First-principles data

Formula & Symmetry & System & Method & Remark & Result \\
\hline
an intermediate of the gas-phase ligand exchange TaI5 + Al(CH3)2Cl → TaClI4 + Al(CH3)2I & - & singlet, with both the old and the new bonds & ωB97X-D3(BJ) & - & Ta-I distance (bond that the reaction breaks) 2.86 Å; Ta-I Mayer bond order (bond that the reaction breaks) 0.72; Al-Cl distance (bond that the reaction breaks) 2.29 Å; Al-Cl Mayer bond order (bond that the reaction breaks) 0.61; Ta-Cl distance (bond that the reaction forms) 2.56 Å; Ta-Cl Mayer bond order (bond that the reaction forms) 0.58 \\
the aqueous equilibrium [Ce(OH)2(H2O)5]⁺ ⇌ [Ce(OH)3(H2O)3] + H2O + H⁺ & - & - & r2SCAN-D4/SMD//B3LYP-D4 with 12 explicit outer waters & the same calculation in ωB97M-V/SMD missed its lab check; the method's mean absolute error on like measurements is 2.6 log units; Ce's f orbital was held fixed, which can move it by several kJ/mol & pKa at 25 °C 8.4 \\
bare Au(111) & - & ordered monolayer of the carboxylic acid C13H26O2 (R-COOH → RCOO* + ½ H2, R = dodecyl), 3.92 molecules per nm², 2 per cell & rev-vdW-DF2 & without the herringbone reconstruction & number of gauche bonds in the tails 0 per cell; mean number of bonds to the surface 2 per molecule; mean bond length from the molecule's O to the surface's Au 2.24 Å \\
V$_3$Si (trivanadium silicide) & Pm-3n & randomly distributed substitutional Si on V sites, 6.2 per 100 lattice sites, or 8% of the V sites & PBEsol & - & density 5.79 g/cm³; volume change from the perfect crystal with as many sites (uncertain by 0.5 points or more) 0.1 % \\
NH$_2$/NH-terminated β-Si$_3$N$_4$(0001) (6.0 NH$_2$ nm⁻², 6.0 NH nm⁻²) & - & band of the rock of NH2 bonded to Si (3 modes per cell) at the reacting site before the step N-H* + HfCp(NMe2)3 → N-Hf(C5H5)(NMe2)2* + HNMe2, 1.5 nm² cell & rev-vdW-DF2 & not checked against measurements & infrared intensity (per cell, field normal to the surface) 3.1 km/mol \\
C (carbon) & Fd-3m & boron replacing carbon at the Shockley partial of 30° character, Burgers vector 1/6⟨112⟩, line along ⟨110⟩, glide plane (111), core structure: glide set, with its core atoms paired along the line, one defect per 10.1 Å of line & dielectric-dependent r2SCAN hybrid on r2SCAN geometries & the same calculation in r2SCAN missed its lab check in Si & binding energy to the dislocation (positive if they attract, charge -1) 0.57 eV \\
alpha-quartz silicon(IV) oxide & P3$_2$21 & B-H pair (B$_{Si}$–H$_{i}$), charge +1, spin 1/2, about C1 symmetry, nucleus: O with 1 B at 1.41 Å and 1 Si at 1.65 Å, 2.24 Å from the atom with the most spin & r2SCAN on HSE06 geometries & HSE06, which gave the structure, may spread the hole too far; in a test radical the isotropic part was over 25% off the all-electron value & isotropic ¹⁷O hyperfine coupling a -35.6 MHz; axial ¹⁷O hyperfine coupling b (A∥ = a + 2b) -49.2 MHz \\
a-InGaZnO$_4$ at a low density of 5.53 g/cm³ & - & In atom (bonded to 5 O at 2.07 to 2.22 Å), defect-free, quenched sample 3 & HSE06 on r2SCAN geometries & such values missed their lab check, which had only other elements; a learned potential made the glass & quadrupole coupling C_Q of ¹¹⁵In -126 MHz \\
MoO2Br2 adsorbed on Mo(110) precovered with 10.7 O per nm² & - & 1.12 nm² cell & optB88-vdW//rev-vdW-DF2 & the same calculation in rev-vdW-DF2 missed its lab check on clean surfaces; the layer rearranges into a higher form than its reference, and a lower one may exist; it may split as it lands; the layer has a lower arrangement that the search missed & adsorption energy (negative if bound) -2.87 eV; change in adsorption energy from the clean surface (positive if weaker) 2.51 eV \\
D022 TaPd$_3$ & - & - & r2SCAN & not checked against measurements & share of the Fermi surface area (open sheets) 88 %; share of the Fermi surface area (closed hole pockets) 12 % \\
gaseous IrHCl3 & - & name: trichlorohydridoiridium & binary-encounter-Bethe (BEB) theory on Hartree-Fock orbitals with an ωB97M-V threshold & not checked against measurements; its ionization threshold is unsure; Hartree-Fock's electronic state may differ from DFT's & total electron-impact ionization cross section at 70 eV 13.9 Å²; total electron-impact ionization cross section at 100 eV 13.6 Å²; total electron-impact ionization cross section at 200 eV 10.8 Å²; total electron-impact ionization cross section at 500 eV 6.36 Å²; total electron-impact ionization cross section at 1000 eV 3.86 Å² \\
amorphous SiO2 between TaN(001) electrodes with 4.0 more O per nm² & - & O atom (bonded to 1 Si at 1.61 Å and 1 Ta at 2.02 Å with an angle of 132°; 2.1 Å into the amorphous SiO2 from the electrode's outer plane) in a stack & LAK ΔSCF on r2SCAN geometries & atoms' shifts narrowly missed their lab check; one small model of the interface; the oxide's binding energies are probably too high & core-level O 1s binding energy (from the Fermi level, calibrated to one measured line) 531.04 eV \\
the gas-phase dissociative ionization e⁻ + SbHF2 → SbF2⁺ + H + 2 e⁻ & - & - & CCSD(T)//ωB97X-D3(BJ) & not checked against measurements & thermochemical threshold energy at 0 K 11.31 eV \\
the reaction SiCl2N(CH3)2* → SiClN(CH3)2* + Cl* on Si-terminated C54-TiSi2(111) & - & - & rev-vdW-DF2 & not checked against measurements & reaction energy (each species adsorbed separately) 0.37 eV \\
m-HfO$_2$ (-111) slab in vacuum (P21/c, 4 cation layers) & - & bare & HSE06 on r2SCAN+rVV10 geometries & not checked against measurements; the k-mesh can miss a band edge & electron affinity (from the bulk band edge, mean of both faces) 2.32 eV \\
hydroxylated α-Al2O3(0001), with 15.3 bridging OH per nm², after adsorbing 1.5 HCl per nm² & - & 1.37 nm² cell & HSE06//r2SCAN+rVV10 & - & highest occupied level of the slab (relative to vacuum) -7.88 eV; lowest unoccupied level of the slab (relative to vacuum) -2.02 eV \\
B/P co-doped amorphous silica (3 B and 2 P per 14 Si, Si$_{28}$B$_6$P$_4$O$_{75}$ supercell) & - & reaction B-O + HF → B-F + H-O of one molecule with one B-O bond, at one 1.36 Å bond picked as typical, with the attacked B bonded to 3 O, and the leaving O to 1 B and 1 Si at an angle of 124° to the bond, at the transition state & r2SCAN+rVV10 & the glass is a bond-switching model; the attacked bond doesn't fully break & Bader charge of the attacked B 2.43 e; Bader charge of the leaving O -1.54 e; Bader charge of the molecule's F -0.77 e; Bader charge of the transferred H 0.68 e \\
WF$_6$(ads) on clean Rh(111) & - & coverage 1.01 per nm², intact & rev-vdW-DF2 & the same calculation in r2SCAN+rVV10 missed its lab check & adsorption energy (negative if bound) -0.13 eV \\
ZnO (zinc monoxide) & - & Ag at the Zn position, charge 0, spin 1/2, about C3v symmetry, nucleus: Zn with 4 O at 1.94 to 1.98 Å, 3.3 Å from the atom with the most spin, mean of 6 alike & r2SCAN on HSE06 geometries & the isotropic part lacks core polarization & isotropic ⁶⁷Zn hyperfine coupling a -2.21 MHz; axial ⁶⁷Zn hyperfine coupling b (A∥ = a + 2b) -0.23 MHz \\
stack of HfO2/SiO2 on Si(001) (model 2) & - & interface 2, the first interface of SiO2 with HfO2 & HSE06 & one small model of the interface; this method missed its lab check & valence band offset (VBM of amorphous SiO2 less that of amorphous HfO2) -0.55 eV; conduction band offset (CBM of amorphous HfO2 less that of amorphous SiO2) -1.37 eV \\
hydrogen interstitial defect in amorphous In-Ga-Zn oxide of metal composition In:Ga:Zn = 2:3:1 & - & 174-atom sample no. 2 & DD-PBE0 & a learned potential made the glass; not checked against measurements & transition level below conduction band (+1/-1, between each charge's most stable site, counting only the hydride at -1) -0.43 eV; transition level below conduction band (+1/-1, between each charge's most stable site) -0.22 eV \\
Si$_{30}$C$_{10}$O$_{55}$H$_{30}$ supercell representing OSG (SiCOH) with 1 terminal methyl per 3 Si & - & reaction Si-CH3 + H2O → Si-OH + CH4 of one molecule with one Si-CH3 bond, at one 1.83 Å bond picked as typical, with the attacked Si bonded to 3 O and 1 C, and the leaving C to 3 H and 1 Si at angles of 110°, 111° and 111° to the bond & r2SCAN+rVV10 & this method missed its lab check on reaction energies; the glass is a bond-switching model & reaction energy (from the free gas and the empty glass, with the by-product removed to the gas, negative if favourable) -1.17 eV \\
TlCu$_4$S$_3$ & P4/mmm & r2SCAN structure & HSE06 + Boltzmann transport with a constant mean free path & not checked against measurements & transverse orbital magnetoresistance Δρ/ρ (averaged over three axes, with field times mean free path at 100 T nm) 1.4 %; transverse orbital magnetoresistance Δρ/ρ (averaged over three axes, with field times mean free path at 1000 T nm) 49 %; longitudinal orbital magnetoresistance Δρ/ρ (averaged over three axes, with field times mean free path at 100 T nm) 0.73 %; longitudinal orbital magnetoresistance Δρ/ρ (averaged over three axes, with field times mean free path at 1000 T nm) 15 % \\
non-crystalline In$_2$O$_3$ & - & O atom (bonded to 3 In at 2.04 to 2.06 Å), defect-free, quenched sample 3 & HSE06 on r2SCAN geometries & such values missed their lab check; a learned potential made the glass & quadrupole coupling C_Q of ¹⁷O 5.22 MHz \\